Calculated properties

Task: estimate the PBEsol+SOC result for InGeSb2 in No. 166 (cell parameters taken from InSnSb2).
Answer: DOS near E_F (about ±0.2 eV) 0.586 states/eV per atom and mean Fermi speed 8.927 10⁵ m/s

Q: What does GGA-PBEsol give for Ca2GaSn in No. 38?
A: The DOS near E_F (about ±0.2 eV) is 0.336 states/eV per atom, the mean Fermi speed is 4.288 10⁵ m/s, the Drude plasma energy ħω_p averaged over directions is 2.493 eV and the directionally averaged resistivity–mean free path product is 38.86 10⁻¹⁶ Ω m².

Task: estimate the GGA-PBEsol result for IrB3 in No. 187.
Answer: DOS near E_F (about ±0.2 eV) 0.393 states/eV per atom, mean Fermi speed 5.905 10⁵ m/s, Drude plasma energy ħω_p averaged over directions 7.078 eV, ħω_p,ab 5.217 eV, ω_p ∥ c 9.791 eV and directionally averaged resistivity–mean free path product 6.755 10⁻¹⁶ Ω m²

Q: What does HSE give for WAl3 in No. 221 (remark: doubtful: the k-mesh, or the interpolation on it, may be too coarse)?
A: The DOS near E_F (about ±0.2 eV) is 0.638 states/eV per atom and the mean Fermi speed is 4.553 10⁵ m/s.

Task: estimate the PBEsol+U+SOC result for Lu2PdAg in No. 123.
Answer: DOS near E_F (about ±0.2 eV) 0.635 states/eV per atom

Q: What does vdW-DF3-opt1 give for YPdSi2 in No. 166?
A: The DOS near E_F (about ±0.2 eV) is 0.361 states/eV per atom and the mean Fermi speed is 6.075 10⁵ m/s.

Q: What does r²SCAN give for Pt2CuAl5 in No. 6?
A: The DOS near E_F (about ±0.2 eV) is 0.264 states/eV per atom.

Task: estimate the SCAN result for ScHfMo4 in No. 216.
Answer: DOS near E_F (about ±0.2 eV) 0.702 states/eV per atom

Q: What does GGA-PBEsol give for CaAuLi in Imm2?
A: The DOS near E_F (about ±0.2 eV) is 0.478 states/eV per atom, the polycrystalline shear modulus in the Voigt-Reuss-Hill approximation is 15.23 GPa, the Hill Young's modulus E_H is 40.90 GPa, the Poisson's ratio (Voigt–Reuss–Hill average) is 0.342, the polycrystalline longitudinal sound velocity is 3.166 km/s and the transverse elastic wave velocity in the polycrystal is 1.550 km/s.

Task: estimate the OFR2 result for SrMgZnSi2 in I-4m2 (on the lattice of SrAgZnSi2).
Answer: DOS near E_F (about ±0.2 eV) 0.205 states/eV per atom

Task: estimate the HSE result for Zn4Si in No. 65.
Answer: DOS near E_F (about ±0.2 eV) 0.257 states/eV per atom

Task: estimate the MS-PBEl result for HfMoS3Te in No. 156 (at 2 GPa).
Answer: DOS near E_F (about ±0.2 eV) 0.623 states/eV per atom

Q: What does HSE12s+SOC give for IrRh4Al5 in P4/m?
A: The DOS near E_F (about ±0.2 eV) is 0.195 states/eV per atom.

Q: What does GGA-PBEsol give for Mo3In in No. 223?
A: The DOS near E_F (about ±0.2 eV) is 0.525 states/eV per atom, the polycrystalline shear modulus in the Voigt-Reuss-Hill approximation is 101.7 GPa, the Hill Young's modulus E_H is 265.5 GPa, the elastic stiffness constant C11 is 412.5 GPa, the elastic stiffness constant C12 is 135.3 GPa and the elastic stiffness constant C44 is 82.50 GPa.

Q: What does rev-vdW-DF2 give for Ca2PtB in No. 160?
A: The DOS near E_F (about ±0.2 eV) is 0.826 states/eV per atom.

Q: What does r²SCAN give for AlRuAs in No. 129?
A: The DOS near E_F (about ±0.2 eV) is 0.279 states/eV per atom, the Drude plasma energy ħω_p averaged over directions is 3.006 eV, the ħω_p,ab is 2.484 eV, the ω_p ∥ c is 3.843 eV, the directionally averaged resistivity–mean free path product is 32.72 10⁻¹⁶ Ω m² and the basal-plane ρλ is 38.96 10⁻¹⁶ Ω m².

Q: What does rev-vdW-DF2 give for HfGe2 in Cmcm?
A: The DOS near E_F (about ±0.2 eV) is 0.262 states/eV per atom.

Task: estimate the SCAN result for ZrAg5 in No. 123.
Answer: DOS near E_F (about ±0.2 eV) 0.482 states/eV per atom

Task: estimate the HSE result for Hf2WSSe5 in No. 156.
Answer: DOS near E_F (about ±0.2 eV) 0.168 states/eV per atom

Task: estimate the rMGGAC result for Si2CGe in P63mc (-1.5% biaxial strain in the (0001) plane).
Answer: DOS near E_F (about ±0.2 eV) 0.146 states/eV per atom

Task: estimate the r²SCAN result for ScZn2Al in No. 123 (cell parameters taken from ScZn2Ga).
Answer: DOS near E_F (about ±0.2 eV) 0.567 states/eV per atom, mean Fermi speed 5.842 10⁵ m/s, Drude plasma energy ħω_p averaged over directions 6.269 eV, ħω_p,ab 6.220 eV, ω_p ∥ c 6.364 eV and directionally averaged resistivity–mean free path product 8.966 10⁻¹⁶ Ω m²

Task: estimate the r2SCAN+rVV10 result for Zr2SSeTe2 in No. 156 (-3% biaxial strain in (0001), no Poisson relaxation).
Answer: DOS near E_F (about ±0.2 eV) 0.216 states/eV per atom, energy relative to the unstrained structure 19.17 meV atom⁻¹ and average in-plane normal stress (+ tensile, − compressive) -3.814 GPa

Task: estimate the HSE result for ScPdGa in No. 187.
Answer: DOS near E_F (about ±0.2 eV) 0.427 states/eV per atom and mean Fermi speed 5.821 10⁵ m/s

Task: estimate the BLYP result for Mo2Cu3Ag3 in No. 38 (cell parameters taken from Mo2Ru3Ag3).
Answer: DOS near E_F (about ±0.2 eV) 0.966 states/eV per atom